r2SCAN+rVV10 predicts that tetrakis(dimethylamido)hafnium adsorbed on a full inhibitor layer of pinacolborane (bound by HBpin → BC6H12O2* + ½ H2; 2.7 per nm²), less one molecule per cell, on clean W(110) (1.48 nm² of surface per supercell) (remark: not checked against measurements) has a molecular adsorption energy (negative if bound) of -1.17 eV.
HSE06-D3(BJ)//r2SCAN+rVV10 predicts that MoCl5 adsorbed on a full inhibitor layer of (dimethylamino)dimethyl(3,3,3-trifluoropropyl)silane (bound by SiMe2(C2H4CF3)(NMe2) + H* → SiC5H10F3* + C2H7N; 2.1 per nm²) on a-SiO2 with a surface OH coverage of 4.1 per nm² (1.45 nm² of surface per supercell) (remark: not checked against measurements; one patch of a glass that a learned potential made; the slab has a lower form) has a molecular adsorption energy (negative if bound) of -0.69 eV.
transition-state theory on optB88-vdW//r2SCAN+rVV10 gives the reaction LaCp3 → C15H14La* + H* (by C-H scission, on the surface's metal atoms; LaCp3 = tris(cyclopentadienyl)lanthanum) on clean TiN(100) surface (A = 1.16 nm², P = 10 Pa) (remark: r2SCAN+rVV10 missed its lab check on sticking probabilities; assumes that the H is carried off) a log10 of the net rate per site in s⁻¹ at 150 °C, ignoring competing reactions of 1.1, a log10 of the net rate per site in s⁻¹ at 250 °C, ignoring competing reactions of 0.9, a log10 of the net rate per site in s⁻¹ at 350 °C, ignoring competing reactions of 0.6 and a log10 of the net rate per site in s⁻¹ at 450 °C, ignoring competing reactions of 0.4.
transition-state theory on optB88-vdW//r2SCAN+rVV10 predicts that the reaction Ru(tmm)(CO)3 → Ru(tmm)(CO)2* + CO* (Ru(tmm)(CO)3 = tricarbonyl(trimethylenemethane)ruthenium) at a full inhibitor layer of octylphosphonic acid (bound by OctPO3H2 → PC8H18O3* + ½ H2; 5.4 per nm²) on clean Cu(111) (A = 1.48 nm², P = 10 Pa) (remark: not checked against measurements; a surface atom is drawn up, over an unknown barrier; from a constrained structure, not a true saddle; the inhibitors move aside, over an unknown barrier; with estimated vibrations) has a common logarithm of the forward reaction rate coefficient (per second, from the adsorbed state) at 250 °C of -49.1.
transition-state theory on HSE06-D3(BJ)//r2SCAN+rVV10 predicts that (1-ethyl-1,4-cyclohexadiene)(ethylbenzene)ruthenium adsorbed on bare amorphous HfO2 (1.19 nm² cell, gas at 10 Pa) (remark: not checked against measurements; one patch of a glass that a learned potential made) has a common logarithm of the fraction of sites occupied by the intact molecule at equilibrium at 250 °C, disregarding reactions of 0.0.
transition-state theory on optB88-vdW//r2SCAN+rVV10 predicts that the reaction SiH(NMe2)3 → Si(NMe2)3* + H* (SiH(NMe2)3 = tris(dimethylamino)silane) at a full inhibitor layer of butanethiol (bound by BuSH → C4H9S* + ½ H2; 5.7 per nm²), less one molecule per cell, on clean Ru(0001) (A = 1.57 nm², P = 10 Pa) (remark: not checked against measurements; a higher saddle may lie on the way; assumes that the H is carried off; with estimated vibrations) has a log10 of the net rate per site in s⁻¹ at 150 °C, ignoring competing reactions of -31.5, a log10 of the net rate per site in s⁻¹ at 250 °C, ignoring competing reactions of -26.3 and a log10 of the net rate per site in s⁻¹ at 350 °C, ignoring competing reactions of -22.7.
transition-state theory on r2SCAN+rVV10 gives the reaction MoOCl3* + H2 → MoHCl3(OH)* on amorphous MoO3 with 4.1 OH per nm² (a model of molybdenum's native oxide), carrying the product of MoOCl4 → MoOCl3* + Cl* (A = 1.46 nm², P = 10 Pa) (remark: not checked against measurements; one patch of a glass that a learned potential made; the precursor's own reaction is doubtful; with estimated vibrations) a log10(ν / s⁻¹) of the reaction out of the adsorbed state at 250 °C of 8.7 and a common logarithm of the forward reaction rate coefficient (per second, from the adsorbed state) at 250 °C of -12.2.
transition-state theory on rev-vdW-DF2//r2SCAN+rVV10 gives H2 adsorbed on surface product of Mo(NMe2)4 + O-H* → O-Mo(NMe2)3* + NHMe2 on a-TiO2 with 4.1 OH sites per square nanometer (A = 1.46 nm², P = 10 Pa) (remark: not checked against measurements; one patch of a glass that a learned potential made; the precursor's own reaction is doubtful) a common logarithm of the fraction of sites occupied by the intact molecule at equilibrium at 250 °C, disregarding reactions of -7.6.
transition-state theory on optB88-vdW//r2SCAN+rVV10 predicts that the reaction N-H* + Mo(PhEt)2 → N-Mo(PhEt)(PhEt·H)* (Mo(PhEt)2 = bis(ethylbenzene)molybdenum) on a-Si3N4 surface at coverages of 4.3 nm⁻² for F and 4.3 nm⁻² for NH (A = 1.16 nm², P = 10 Pa) (remark: r2SCAN+rVV10 missed its lab check on sticking probabilities; a lower path may exist; crowded by its periodic images; its edge-sharing tetrahedra may be unusually reactive; one patch of a glass that a learned potential made; the slab has a lower form; with estimated vibrations) has a common logarithm of the forward reaction rate coefficient (per second, from the adsorbed state) at 250 °C of -8.9.
r2SCAN+rVV10 gives H2 adsorbed on a full inhibitor layer of butanoic acid (bound by nPrCOOH + OH* → C4H7O2* + H2O; 4.5 per nm²) on a-Al2O3 with a surface OH coverage of 7.2 per nm² (1.11 nm² of surface per supercell) (remark: one patch of a glass that a learned potential made; the reference surface relaxed to a lower form; the slab has a lower form) a Δμ per cell on adsorption (positive for positive end outward) of 0.01 e Å, a ZPVE contribution to the adsorption energy of 0.08 eV and a harmonic-limit adsorption entropy at 250 °C, 1 bar of -88 J/(mol K).
transition-state theory on r2SCAN+rVV10 predicts that the reaction MoCl5 → MoCl4* + Cl* at a full inhibitor layer of ethanol (bound by EtOH + OH* → C2H5O* + H2O; 3.4 per nm²) on amorphous WO3 with an OH density of 4.1 nm⁻², as a model of native W oxide (A = 1.46 nm², P = 10 Pa) (remark: not checked against measurements; one patch of a glass that a learned potential made; with estimated vibrations) has a log10(ν / s⁻¹) of the reaction out of the adsorbed state at 400 °C of 13.2 and a common logarithm of the forward reaction rate coefficient (per second, from the adsorbed state) at 400 °C of 11.3.
optB88-vdW//r2SCAN+rVV10 predicts that the reaction Ru(tmm)(CO)3 → Ru(CO)3* + tmm* (Ru(tmm)(CO)3 = tricarbonyl(trimethylenemethane)ruthenium) on clean NiAl(110) surface (0.92 nm² of surface per supercell) (remark: r2SCAN+rVV10 missed its lab check on barriers; a higher saddle may lie on the way; the saddle covers only part of the step; the saddle may be that of another motion) has an apparent activation energy relative to the separated reactants of -0.71 eV.